Calculated properties

formula	symmetry	system	theory	result
BiCuS₂	Pnma, #62	-2.4% [001] uniaxial strain	r2SCAN	maximum distance from Bi to its first-shell neighbors 2.680 Å; mean ε_trans 0.842 %
BiNa₂SeTe₃Y	Pm, #6	-2% isotropic strain within the (010) plane	r2SCAN	maximum distance from Bi to its first-shell neighbors 3.120 Å; strain along the (010) plane normal 1.126 %
α-Bi2O3	P21/c	-0.8% biaxial strain in the (001) plane	r2SCAN	maximum distance from Bi to its first-shell neighbors 2.802 Å; strain along the (001) plane normal 0.403 %
BiNbO4	Cmc21	+1% biaxial strain in the (001) plane	r2SCAN	maximum distance from Bi to its first-shell neighbors 2.837 Å; strain along the (001) plane normal -0.732 %
Bi2Ti4O11	C2/m	+2% biaxial strain in the (001) plane	HSE06	maximum distance from Bi to its first-shell neighbors 2.470 Å; strain along the (001) plane normal -1.748 %
BiHf₂NaO₆	Imm2, #44	-	HSE06	maximum distance from Bi to its first-shell neighbors 2.638 Å
NiBi2	C2/m	+2.4% uniaxial strain along [001]	r2SCAN	maximum distance from Bi to its first-shell neighbors 3.016 Å; mean ε_trans -0.600 %